cation-anion co-doped Hf<sub>0.5</sub>Zr<sub>0.5</sub>O<sub>2</sub> (Y on 12.5% of metal sites, F on 6.25% of anion sites) in the antipolar orthorhombic Pbca phase, stress-free, one quasi-random Hf14Zr14Y4O60F4 cell / r2SCAN+rVV10 / mean q<sub>B</sub>(Y) 2.26 e / mean q<sub>B</sub>(Hf) 2.73 e / mean q<sub>B</sub>(Zr) 2.69 e / mean q<sub>B</sub>(O) -1.36 e / mean q<sub>B</sub>(F) -0.82 e